monoclinic HfO6Pb2Ru in C2/m, No. 12 by GGA-PBEsol => avg. NN distance at the Pb site (12 neighbors) 2.839 Å
monoclinic GaIn10Pb in C2, No. 5 by GGA-PBE => avg. NN distance at the Pb site (12 neighbors) 3.441 Å